Within PBEsol, a sheet of W2MoS6 (+2.4% uniaxial strain in its plane, at right angles to a shortest lattice vector, other dimensions held) is found to have a total energy per atom referenced to zero strain of 6.868 meV per atom and an in-plane uniaxial stress (+ tensile, − compressive) of 3.331 N/m.
Within EAM (force field), CoNiCu2 intermetallic (space group Pmm2, No. 25) (+2% strain applied along the [100] axis) is found to have a total energy per atom referenced to zero strain of 2.282 meV per atom and a uniaxial stress σ (positive in tension) of 2.998 GPa.
ScAlGa2N4 (space group Pm) (+3.6% shear strain between [001] and [100]) was studied in PET-OMat-S (machine-learned potential), where its total energy per atom referenced to zero strain equals 4.040 meV per atom and its shear stress equals 2.898 GPa.
Within SevenNet-l3i5 (machine-learned potential), ScLuTi2O6 (scandium lutetium titanium oxide) (space group P-3m1, No. 164) (+2.4% biaxial strain in (10-10), no Poisson relaxation) is found to have a total energy per atom referenced to zero strain of 16.08 meV per atom and an avg. in-plane stress (+ = tension) of 8.382 GPa.
Within GFN1-xTB (tight binding), Sn7Si9 (space group R3m) (-4.5% biaxial strain in the (0001) plane) is found to have a total energy per atom referenced to zero strain of 31.93 meV per atom and an avg. in-plane stress (+ = tension) of -4.378 GPa.
Within CHGNet 0.3.0 (machine-learned potential), 4H-BaSrMn2O6 (biaxial ε∥ = +1%, (0001) plane) (remark: not the ground state) is found to have a total energy per atom referenced to zero strain of 1.321 meV per atom and an avg. in-plane stress (+ = tension) of 1.621 GPa.
Within EAM (force field), L11 PtCu (space group R-3m) (+1% biaxial strain in the (0001) plane) is found to have a total energy per atom referenced to zero strain of 2.577 meV per atom and an avg. in-plane stress (+ = tension) of 3.181 GPa.
NaLiC2 (sodium lithium carbide) (space group C2/c, No. 15) (biaxial ε∥ = +0.75%, (001) plane) was studied in PBE, where its total energy per atom referenced to zero strain equals 0.225 meV per atom and its avg. in-plane stress (+ = tension) equals 0.430 GPa.
Within EAM (force field), B2 CoAl (space group Pm-3m) (+2% biaxial strain in the (001) plane) is found to have a total energy per atom referenced to zero strain of 1.729 meV per atom and an avg. in-plane stress (+ = tension) of 1.045 GPa.
Within MACE-MPA-0 (machine-learned potential), ZrTa7C8 (zirconium tantalum carbide) (space group I4/mmm, No. 139) (biaxial ε∥ = -1.2%, (001) plane) is found to have a total energy per atom referenced to zero strain of 8.628 meV per atom and an avg. in-plane stress (+ = tension) of -10.40 GPa.
MnTe (manganese telluride) (space group Cmcm, No. 63) (-2.4% strain applied along the [010] axis) was studied in MACE-MPA-0 (machine-learned potential) (remark: doubtful: it relaxed to a cell whose proportions differ from the given one's by over 8%), where its total energy per atom referenced to zero strain equals 1.991 meV per atom and its uniaxial stress σ (positive in tension) equals -1.111 GPa.
Within MACE-MPA-0 (machine-learned potential), V6GaSi (vanadium gallium silicide) (space group Pm-3, No. 200) (biaxial ε∥ = +3%, (001) plane) is found to have a total energy per atom referenced to zero strain of 15.75 meV per atom and an avg. in-plane stress (+ = tension) of 6.387 GPa.
Within GFN1-xTB (tight binding), Ga4SnO8 (gallium tin oxide) (space group C2/m, No. 12) (biaxial ε∥ = +1.5%, (100) plane) is found to have a total energy per atom referenced to zero strain of 3.774 meV per atom and an avg. in-plane stress (+ = tension) of 3.451 GPa.
quartz (SiO2) (space group P3121, No. 152) (biaxial ε∥ = +2.4%, (0001) plane) was studied in non-SCC DFTB (tight binding), where its total energy per atom referenced to zero strain equals 3.217 meV per atom and its avg. in-plane stress (+ = tension) equals 1.664 GPa.
TaAs (tantalum arsenide) (space group I41md, No. 109) (biaxial ε∥ = -0.5%, (001) plane) was studied in MACE-MPA-0 (machine-learned potential), where its total energy per atom referenced to zero strain equals 1.170 meV per atom and its avg. in-plane stress (+ = tension) equals -2.144 GPa.
A sheet of SnS2 (+1% uniaxial strain along a shortest lattice vector) was studied in PBE, where its total energy per atom referenced to zero strain equals 0.791 meV per atom and its in-plane uniaxial stress (+ tensile, − compressive) equals 0.627 N/m.
YSc6InN8 (space group C2/m) (+1.6% uniaxial strain along [001]) was studied in SevenNet-0 (machine-learned potential), where its total energy per atom referenced to zero strain equals 2.045 meV per atom and its uniaxial stress σ (positive in tension) equals 3.321 GPa.
LuAgSe2 (space group P212121) (-1.2% uniaxial strain along [100]) was studied in PET-OMat-S (machine-learned potential), where its total energy per atom referenced to zero strain equals 0.579 meV per atom and its uniaxial stress σ (positive in tension) equals -0.639 GPa.
Mg2SSe (space group P-4m2) (+0.5% uniaxial strain along [110]) was studied in WC, where its total energy per atom referenced to zero strain equals 0.041 meV per atom and its uniaxial stress σ (positive in tension) equals 0.130 GPa.
Within PBEsol, CdZnSe2 (cadmium zinc selenide) (space group P3m1, No. 156) (biaxial ε∥ = +0.5%, (0001) plane) is found to have a total energy per atom referenced to zero strain of 0.261 meV per atom and an avg. in-plane stress (+ = tension) of 0.477 GPa.
Within PBEsol, IrSb3 (iridium antimonide) (space group Im-3, No. 204) (-1.6% strain applied along the [111] axis) is found to have a total energy per atom referenced to zero strain of 2.856 meV per atom and a uniaxial stress σ (positive in tension) of -2.277 GPa.
Hf4C3N (space group R-3m, No. 166) (biaxial ε∥ = +2.4%, (11-20) plane) was studied in PBEsol (remark: doubtful), where its total energy per atom referenced to zero strain equals 23.89 meV per atom.
Sc2InAlO6 (scandium indium aluminum oxide) (space group R3, No. 146) (+2% biaxial strain in (0001), no Poisson relaxation) was studied in SevenNet-0 (machine-learned potential), where its total energy per atom referenced to zero strain equals 12.37 meV per atom and its avg. in-plane stress (+ = tension) equals 8.409 GPa.
Within PET-OMat-S (machine-learned potential), Pt3NiGe2Si2 (space group Pm, No. 6) (biaxial ε∥ = +2.4%, (001) plane) is found to have a total energy per atom referenced to zero strain of 11.37 meV per atom and an avg. in-plane stress (+ = tension) of 4.724 GPa.